{"formula": "B4NaNb", "sg": "No. 191", "xc": "DFT (r2SCAN)", "interband ε2 (3 eV)": 9.8, "interband ε2 (5 eV)": 9.5}
{"formula": "AuBaMg3", "sg": "No. 11", "xc": "DFT (r2SCAN)", "interband ε2 (0.5 eV)": 94, "interband ε2 (0.75 eV)": 59, "interband ε2 (1 eV)": 39, "interband ε2 (1.25 eV)": 30, "interband ε2 (1.5 eV)": 23, "interband ε2 (2 eV)": 14}